## triclinic Tl3Ga3SeS2Te3 (space group P1), P = 2 GPa
PET-OMAD-S+D3(BJ) (machine-learned potential) results
remark: without LO-TO splitting
highest zone-center phonon: 321 cm-1

## cubic LaInF6 (space group Fm-3m), under biaxial strain of +2% in the (001) plane, other dimensions fixed
PBEsol results
remark: without LO-TO splitting
highest zone-center phonon: 545 cm-1

## Rb3CdH5 (space group I4/mcm), +2.4% biaxial strain in the (001) plane
r²SCAN results
remark: without LO-TO splitting
highest zone-center phonon: 1424 cm-1

## rhombohedral RbLaIn2Cl6 (space group R3), biaxial ε_∥ = +1.6%, (10-10) plane
PBEsol results
remark: without LO-TO splitting
highest zone-center phonon: 239 cm-1

## orthorhombic Ti4Bi2Sb5As (space group Amm2), biaxial ε_∥ = +1.2%, (010) plane
PET-OMat-S (machine-learned potential) results
remark: without LO-TO splitting
highest zone-center phonon: 243 cm-1

## ScRuRh2B (space group P4/mmm)
PBEsol results
remark: without LO-TO splitting
highest zone-center phonon: 638 cm-1

## Zn5S2SeTe2 (space group R3m), +0.5% uniaxial strain along [1-100]
MACE-MPA-0+D3(BJ) (machine-learned potential) results
remark: without LO-TO splitting
highest zone-center phonon: 312 cm-1

## hexagonal SrAuAs (space group P63/mmc)
LDA results
remark: doubtful: differences from other cells or methods may come from unequal k-meshes, smearings or other settings; without LO-TO splitting
highest zone-center phonon: 180 cm-1